Calculated properties

Ba3ZnP2O (P4/mmm) was studied in SevenNet-l3i5 (machine-learned potential) (remark: without LO-TO splitting), where its highest phonon wavenumber at q = 0 (without LO–TO splitting) equals 396 cm-1.

SnPtS3Se (P3m1) (-2.4% biaxial strain in the (0001) plane) was studied in r2SCAN+rVV10, where its average volume per atom equals 21.3 A^3/atom.

Within PET-OMat-S (machine-learned potential), MnFePd6 (P4/mmm) is found to have an average volume per atom of 14.9 A^3/atom.

Within LDA, a two-dimensional (2D) nanosheet of ZrSeTe (-2% biaxial strain in its plane) (remark: doubtful) is found to have a WF of 5.14 eV.

Within PBE, Ni2Pd4Ge2Si (Pm) is found to have a density of states N(E) averaged over approximately EF ± 0.2 eV of 0.252 states/eV per atom.

ordered Ga0.5Al0.5Sb (R3m) was studied in PBE, where its lowest optical phonon frequency at Γ (imaginary shown as negative) equals 45.70 cm-1.

Within PBE, Ag2AuSn (Pmm2) (on the lattice of Ag2CuSn) is found to have a mean nearest-neighbor separation of 2.900 Å and an average distance from the Au site to its 12 nearest neighbors of 2.936 Å.

Within PBE+D3(BJ), Mg2Cd2ZnHgTe6 (C2) (+1% biaxial strain in the (100) plane, other dimensions held) is found to have a hole effective mass (harmonic mean over directions) of 0.161 m₀.

Within LDA, NaLaZr2O6 (Fm-3m) is found to have a ρ of 5.418 g/cc, a mean nearest-neighbor separation of 2.204 Å, a length of lattice vector a of 8.142 Å and a shortest interatomic distance involving Zr of 2.036 Å.

scandium tantalate (C2/c) was studied in MS2 (remark: doubtful: it includes the strain energy of another functional's geometry), where its formation enthalpy equals -3.31 eV per atom.

TaNbW2S8 (Pm) was studied in PET-OMAD-S (machine-learned potential), where its isotropic shear modulus μ (Hill approximation) equals 68.76 GPa, its Young's modulus E in the Hill approximation equals 121.4 GPa, its polycrystalline Poisson's ratio ν (Hill average) equals -0.117, its polycrystalline longitudinal sound velocity equals 4.219 km/s, its transverse acoustic velocity vT in polycrystalline form equals 3.136 km/s and its Debye temperature ΘD from the average sound velocity equals 384.8 K.

ordered Sn0.5Ge0.5Te2 (Cmc21) (+0.75% biaxial strain in the (010) plane) was studied in rev-vdW-DF2, where its density of states N(E) averaged over approximately EF ± 0.4 eV equals 0.454 states/eV per atom.